At the r²SCAN level, the (11-20) facet of rhombohedral Eu<sub>2</sub>PBr (space group R-3m, no. 166) (t<sub>film</sub> = 6.3 Å) shows a WF of 2.65 eV.
According to optB88-vdW, the (100) surface of Sr3Cu2Ga7 (space group C2/m) (4.6 Å film) has a WF of 2.88 eV.
According to r²SCAN, the (11-20) facet of trigonal SrLaIr<sub>2</sub>Ga<sub>2</sub> (space group P-3m1, no. 164) (t<sub>film</sub> = 4.3 Å) has a WF of 2.98 eV.
At the GGA-PBEsol level, hexagonal ZrAuIn (space group P6<sub>3</sub>mc, no. 186) shows a density of states within about 0.2 eV of the Fermi energy of 0.321 states/eV per atom, a VRH shear modulus G of 54.08 GPa, a Young's modulus (Voigt–Reuss–Hill average) of 139.9 GPa, an elastic stiffness constant C<sub>11</sub> of 217.7 GPa, an elastic stiffness constant C<sub>12</sub> of 112.5 GPa and an elastic stiffness constant C<sub>13</sub> of 71.19 GPa.